GFN1-xTB (tight binding) gives In5GaN6 (P31m, trigonal) an InN–GaN mixing energy (P63mc endmembers as reference) of -32.92 meV per atom.